First-principles data

| Formula | Case | Method | Remark | Activation barrier (from the adsorbed state) [eV] | Transition-state energy (relative to the separated reactants) [eV] | Reverse barrier (from the adsorbed products) [eV] | Overall barrier (largest rise from any state to a later one, desorption included) [eV] |
|---|---|---|---|---|---|---|---|
| low-cristobalite SiO2(101) with 4.9 single silanol groups per square nanometre | reaction Al-O-H* + Hf(NMe2)4 → Al-O-Hf(NMe2)3* + HNMe2 (next cycle's ligand exchange; following O-H* + AlMe3 → O-AlMe2* + CH4 and then O-AlMe2* + H2O → O-AlMe(OH)* + CH4 and then O-AlMe(OH)* + H2O → O-Al(OH)2* + CH4; the grafted Al is bonded to one O and one OH of the surface), 1.63 nm² cell | HSE06-D3(BJ)//r2SCAN+rVV10 | r2SCAN+rVV10 missed its lab check on barriers; a barrierless path may exist; a higher saddle may lie on the way; a lower path may exist; other bonds change too | 0.70 | -1.44 | 0.82 | 1.54 |